Computed values

PET-OMat-S (machine-learned potential) run on CuFe4AlTe8 (P-42m) (remark: not the ground state) finished: Hill-averaged shear modulus GH = 6.64 GPa, Hill-averaged Young's modulus = 18.25 GPa, C11 = 30.45 GPa, C12 = 21.54 GPa, C13 = 20.61 GPa, C33 = 30.11 GPa
PET-MAD-S 1.6 (machine-learned potential) run on Lu2CS (R-3m) finished: Hill-averaged shear modulus GH = 94.94 GPa, Hill-averaged Young's modulus = 222.9 GPa, C11 = 242.4 GPa, C12 = 49.21 GPa, C13 = 55.69 GPa, C33 = 220.4 GPa
r2SCAN meta-GGA run on Ag7Cu (I4/mmm) finished: Hill-averaged shear modulus GH = 30.28 GPa, Hill-averaged Young's modulus = 83.07 GPa, C11 = 128.5 GPa, C12 = 96.73 GPa, C13 = 96.93 GPa, C33 = 131.6 GPa
PET-OMat-S (machine-learned potential) run on Co3AuNi4 (Cm) finished: Hill-averaged shear modulus GH = 78.76 GPa, Hill-averaged Young's modulus = 206.4 GPa, ν_VRH = 0.310, longitudinal wave velocity of the polycrystalline aggregate = 5.176 km s⁻¹, transverse elastic wave velocity in the polycrystal = 2.715 km s⁻¹, θD^el = 396.9 K